{"formula": "tetragonal Ag₂MgGeTe₄", "sg": "I-4, no. 82", "xc": "r2SCAN+rVV10", "mean electron mass [m_e]": 0.30}
{"formula": "ZnGeN2", "sg": "I-42d", "xc": "r²SCAN", "mean electron mass [m_e]": 0.20}
{"formula": "Ra2Pb(BO3)2", "sg": "C2/m", "xc": "r²SCAN", "mean electron mass [m_e]": 0.89}
{"formula": "monoclinic Li₁₀Hf₂MoN₈", "sg": "P2₁, no. 4", "xc": "r²SCAN", "mean electron mass [m_e]": 3.84}
{"formula": "trigonal Tl₁₂V₄As₂O₂₁", "sg": "P-31m, no. 162", "xc": "r²SCAN", "mean electron mass [m_e]": 3.39}
{"formula": "P-AuBr", "xc": "r²SCAN", "mean electron mass [m_e]": 0.63}
{"formula": "rhombohedral Tl₂YSbS₄", "sg": "R-3m, no. 166", "xc": "r²SCAN", "mean electron mass [m_e]": 0.29}
{"formula": "BaPb2P2", "sg": "P63/mmc", "xc": "r2SCAN+rVV10", "mean electron mass [m_e]": 0.14}
{"formula": "ZnO2", "sg": "Pa-3", "xc": "r²SCAN", "mean electron mass [m_e]": 1.95}
{"formula": "SrSnS2", "sg": "Fd-3m", "xc": "r²SCAN", "mean electron mass [m_e]": 0.38}
{"formula": "SnI2", "sg": "C2/m", "xc": "r²SCAN", "mean electron mass [m_e]": 0.34}
{"formula": "monoclinic Rb₂ThO₃", "sg": "C2/m, no. 12", "xc": "r²SCAN", "mean electron mass [m_e]": 0.51}
{"formula": "MgZnSi₂O₆ orthopyroxene", "xc": "r²SCAN", "mean electron mass [m_e]": 0.47}
{"formula": "cubic Tl₂MnVI₆", "sg": "Fm-3m, no. 225", "xc": "r2SCAN+rVV10", "mean electron mass [m_e]": 0.59}
{"formula": "NaGeP", "sg": "R3m", "xc": "r²SCAN", "mean electron mass [m_e]": 0.28}
{"formula": "rhombohedral SrCdSn₂O₆", "sg": "R3, no. 146", "xc": "r²SCAN", "mean electron mass [m_e]": 0.27}